Computed values

- SrAu4Cd2 intermetallic (I4/mmm): DFT (r2SCAN) bare Drude plasma energy 5.42 eV, minimum unscreened plasma energy over polarizations 5.17 eV, plasmonic figure of merit −ε′/ε″ at 633 nm 0.45, solar absorptance of an opaque sample 33 %, daylight transmittance of a 10 nm film 22 %, spectral width of the indefinite-permittivity range 0.00 eV
- Mg2CuAu3 intermetallic (Cmmm): DFT (r2SCAN) bare Drude plasma energy 7.75 eV, minimum unscreened plasma energy over polarizations 7.56 eV, plasmonic figure of merit −ε′/ε″ at 633 nm 1.4, solar absorptance of an opaque sample 18 %, daylight transmittance of a 10 nm film 27 %, spectral width of the indefinite-permittivity range 0.00 eV
- Zr4NbNi5Sn5 intermetallic (R3m): DFT (r2SCAN) bare Drude plasma energy 1.67 eV, minimum unscreened plasma energy over polarizations 0.98 eV, energy of the lowest plasmon mode 15.54 eV, solar absorptance of an opaque sample 54 %, daylight transmittance of a 10 nm film 18 %, spectral width of the indefinite-permittivity range 0.00 eV
- ScMg2Ru (P4mm): DFT (r2SCAN) bare Drude plasma energy 4.37 eV, minimum unscreened plasma energy over polarizations 4.27 eV, energy of the lowest plasmon mode 12.49 eV, solar absorptance of an opaque sample 41 %, daylight transmittance of a 10 nm film 26 %, spectral width of the indefinite-permittivity range 0.00 eV
- Ba2MgGa4Al3 (P-4m2): DFT (r2SCAN) bare Drude plasma energy 3.68 eV, minimum unscreened plasma energy over polarizations 2.25 eV, energy of the lowest plasmon mode 11.81 eV, solar absorptance of an opaque sample 42 %, daylight transmittance of a 10 nm film 17 %, spectral width of the indefinite-permittivity range 0.00 eV
- MgZn4Ge (magnesium zinc germanide) (F-43m): DFT (r2SCAN) bare Drude plasma energy 7.86 eV, energy of the lowest plasmon mode 13.42 eV, plasmonic figure of merit −ε′/ε″ at 633 nm 1.2, solar absorptance of an opaque sample 17 %, daylight transmittance of a 10 nm film 10 %, average imaginary part of the interband relative permittivity (800–2500 nm) 82
- La3Au2Ga4 intermetallic (C2/m): DFT (r2SCAN) bare Drude plasma energy 2.45 eV, minimum unscreened plasma energy over polarizations 2.15 eV, energy of the lowest plasmon mode 12.62 eV, plasmonic figure of merit −ε′/ε″ at 633 nm 0.13, solar absorptance of an opaque sample 44 %, daylight transmittance of a 10 nm film 25 %
- Cu4Au3 (Immm): DFT (r2SCAN) bare Drude plasma energy 7.68 eV, minimum unscreened plasma energy over polarizations 7.29 eV, plasmonic figure of merit −ε′/ε″ at 633 nm 1.1, solar absorptance of an opaque sample 22 %, daylight transmittance of a 10 nm film 39 %, spectral width of the indefinite-permittivity range 0.00 eV
- Co2Te3Se (C2/m): r2SCAN+rVV10 bare Drude plasma energy 3.88 eV, minimum unscreened plasma energy over polarizations 2.73 eV, energy of the lowest plasmon mode 19.45 eV, solar absorptance of an opaque sample 45 %, daylight transmittance of a 10 nm film 24 %, spectral width of the indefinite-permittivity range 0.00 eV
- Nb2W3Mo6 intermetallic (C2/m): DFT (r2SCAN) bare Drude plasma energy 6.95 eV, minimum unscreened plasma energy over polarizations 6.49 eV, energy of the lowest plasmon mode 10.92 eV, plasmonic figure of merit −ε′/ε″ at 633 nm 0.11, solar absorptance of an opaque sample 34 %, daylight transmittance of a 10 nm film 16 %
- TiIr2Pd (P4/mmm): DFT (r2SCAN) bare Drude plasma energy 5.45 eV, minimum unscreened plasma energy over polarizations 4.81 eV, energy of the lowest plasmon mode 11.90 eV, solar absorptance of an opaque sample 36 %, daylight transmittance of a 10 nm film 7 %, spectral width of the indefinite-permittivity range 0.00 eV
- Sr2CuAl2 (Immm): DFT (r2SCAN) bare Drude plasma energy 3.56 eV, minimum unscreened plasma energy over polarizations 2.15 eV, energy of the lowest plasmon mode 11.15 eV, plasmonic figure of merit −ε′/ε″ at 633 nm 0.32, solar absorptance of an opaque sample 42 %, daylight transmittance of a 10 nm film 34 %
- SrMgZn2Ga intermetallic (I4mm): DFT (r2SCAN) bare Drude plasma energy 5.47 eV, minimum unscreened plasma energy over polarizations 5.41 eV, energy of the lowest plasmon mode 11.27 eV, plasmonic figure of merit −ε′/ε″ at 633 nm 0.35, solar absorptance of an opaque sample 35 %, daylight transmittance of a 10 nm film 26 %
- Ca2Ag3Ga4Al intermetallic (P-4m2): DFT (r2SCAN) bare Drude plasma energy 5.95 eV, minimum unscreened plasma energy over polarizations 5.08 eV, energy of the lowest plasmon mode 12.43 eV, plasmonic figure of merit −ε′/ε″ at 633 nm 0.77, solar absorptance of an opaque sample 31 %, daylight transmittance of a 10 nm film 39 %
- PdPt4Se8 (R-3m): DFT (r2SCAN) bare Drude plasma energy 2.69 eV, minimum unscreened plasma energy over polarizations 2.20 eV, energy of the lowest plasmon mode 19.88 eV, solar absorptance of an opaque sample 52 %, daylight transmittance of a 10 nm film 28 %, spectral width of the indefinite-permittivity range 0.00 eV
- Hf2NbRu5B2 (hafnium niobium ruthenium boride) (P4/mbm): DFT (r2SCAN) bare Drude plasma energy 2.80 eV, minimum unscreened plasma energy over polarizations 2.64 eV, energy of the lowest plasmon mode 14.96 eV, solar absorptance of an opaque sample 47 %, daylight transmittance of a 10 nm film 13 %, spectral width of the indefinite-permittivity range 0.00 eV
- Ag2CuSiSe4 (I-4): DFT (r2SCAN) bare Drude plasma energy 2.23 eV, minimum unscreened plasma energy over polarizations 2.08 eV, energy of the lowest plasmon mode 1.35 eV, extent of the optically clear region above the plasmon energy 0.00 eV, solar absorptance of an opaque sample 73 %, daylight transmittance of a 10 nm film 86 %
- Ca3Au4Ga7 intermetallic (C2/m): DFT (r2SCAN) bare Drude plasma energy 4.23 eV, minimum unscreened plasma energy over polarizations 3.38 eV, energy of the lowest plasmon mode 12.88 eV, plasmonic figure of merit −ε′/ε″ at 633 nm 0.70, solar absorptance of an opaque sample 29 %, daylight transmittance of a 10 nm film 21 %
- Rh6In2C (P4/mmm): DFT (r2SCAN) bare Drude plasma energy 4.07 eV, minimum unscreened plasma energy over polarizations 3.68 eV, energy of the lowest plasmon mode 20.62 eV, plasmonic figure of merit −ε′/ε″ at 633 nm 0.36, solar absorptance of an opaque sample 36 %, daylight transmittance of a 10 nm film 21 %
- La8Ag2Al intermetallic (C2/m): DFT (r2SCAN) bare Drude plasma energy 2.56 eV, minimum unscreened plasma energy over polarizations 2.27 eV, energy of the lowest plasmon mode 10.78 eV, plasmonic figure of merit −ε′/ε″ at 633 nm 0.52, solar absorptance of an opaque sample 33 %, daylight transmittance of a 10 nm film 23 %
- CaLaCu2 intermetallic (Amm2): DFT (r2SCAN) bare Drude plasma energy 3.63 eV, minimum unscreened plasma energy over polarizations 2.50 eV, energy of the lowest plasmon mode 11.16 eV, plasmonic figure of merit −ε′/ε″ at 633 nm 0.66, solar absorptance of an opaque sample 36 %, daylight transmittance of a 10 nm film 41 %
- Fe2RhAu intermetallic (P4/mmm): DFT (r2SCAN) bare Drude plasma energy 6.01 eV, minimum unscreened plasma energy over polarizations 5.90 eV, plasmonic figure of merit −ε′/ε″ at 633 nm 0.36, solar absorptance of an opaque sample 37 %, daylight transmittance of a 10 nm film 20 %, spectral width of the indefinite-permittivity range 0.00 eV
- IrCu5Ga2 intermetallic (Pbam): DFT (r2SCAN) bare Drude plasma energy 4.54 eV, minimum unscreened plasma energy over polarizations 3.88 eV, energy of the lowest plasmon mode 17.12 eV, plasmonic figure of merit −ε′/ε″ at 633 nm 0.44, solar absorptance of an opaque sample 34 %, daylight transmittance of a 10 nm film 25 %
- Hf4CuInN2 (P-6m2): DFT (r2SCAN) bare Drude plasma energy 3.45 eV, minimum unscreened plasma energy over polarizations 2.17 eV, energy of the lowest plasmon mode 15.06 eV, plasmonic figure of merit −ε′/ε″ at 633 nm 0.12, solar absorptance of an opaque sample 44 %, daylight transmittance of a 10 nm film 29 %
- Sc2PtGe (scandium platinum germanide) (P2_1/m): DFT (r2SCAN) bare Drude plasma energy 2.08 eV, minimum unscreened plasma energy over polarizations 0.81 eV, energy of the lowest plasmon mode 13.84 eV, solar absorptance of an opaque sample 45 %, daylight transmittance of a 10 nm film 26 %, spectral width of the indefinite-permittivity range 0.00 eV
- IrPt2Au intermetallic (R-3m): DFT (r2SCAN) bare Drude plasma energy 6.07 eV, minimum unscreened plasma energy over polarizations 4.99 eV, plasmonic figure of merit −ε′/ε″ at 633 nm 0.79, solar absorptance of an opaque sample 23 %, daylight transmittance of a 10 nm film 17 %, spectral width of the indefinite-permittivity range 0.00 eV
- Y2PdGe3 (yttrium palladium germanide) (Pmm2): DFT (r2SCAN) bare Drude plasma energy 3.81 eV, minimum unscreened plasma energy over polarizations 3.12 eV, energy of the lowest plasmon mode 14.96 eV, solar absorptance of an opaque sample 46 %, daylight transmittance of a 10 nm film 25 %, spectral width of the indefinite-permittivity range 0.00 eV
- YMg9Au3 intermetallic (C2/m): DFT (r2SCAN) bare Drude plasma energy 4.66 eV, minimum unscreened plasma energy over polarizations 4.48 eV, energy of the lowest plasmon mode 10.66 eV, plasmonic figure of merit −ε′/ε″ at 633 nm 0.60, solar absorptance of an opaque sample 27 %, daylight transmittance of a 10 nm film 24 %
- SrGaSi (P-6m2): DFT (r2SCAN) bare Drude plasma energy 4.11 eV, minimum unscreened plasma energy over polarizations 3.02 eV, energy of the lowest plasmon mode 12.80 eV, interband absorption edge 0.75 eV, solar absorptance of an opaque sample 57 %, daylight transmittance of a 10 nm film 37 %
- Ca3GaAl3 (C2/m): DFT (r2SCAN) bare Drude plasma energy 2.82 eV, minimum unscreened plasma energy over polarizations 2.20 eV, energy of the lowest plasmon mode 12.10 eV, plasmonic figure of merit −ε′/ε″ at 633 nm 0.00, solar absorptance of an opaque sample 43 %, daylight transmittance of a 10 nm film 24 %
- Mg5Hf intermetallic (P4/mmm): DFT (r2SCAN) bare Drude plasma energy 5.00 eV, minimum unscreened plasma energy over polarizations 3.91 eV, energy of the lowest plasmon mode 12.18 eV, plasmonic figure of merit −ε′/ε″ at 633 nm 1.1, solar absorptance of an opaque sample 23 %, daylight transmittance of a 10 nm film 16 %
- BaRhGe2 (barium rhodium germanide) (Cmcm): DFT (r2SCAN) bare Drude plasma energy 3.94 eV, minimum unscreened plasma energy over polarizations 2.42 eV, energy of the lowest plasmon mode 11.86 eV, plasmonic figure of merit −ε′/ε″ at 633 nm 0.27, solar absorptance of an opaque sample 45 %, daylight transmittance of a 10 nm film 40 %